First-principles data

## PdAuIn2 in P4/mmm, Mn_Pd center, site fraction 1/8
LDA results
D(E) averaged from about 0.4 eV below to about 0.4 eV above E_F: 0.326 states/eV per atom
spin polarization around the Fermi energy: -12.23 %
M_tot per cell: 3.511 Bohr magnetons
maximum atom-resolved spin moment: 3.405 Bohr magnetons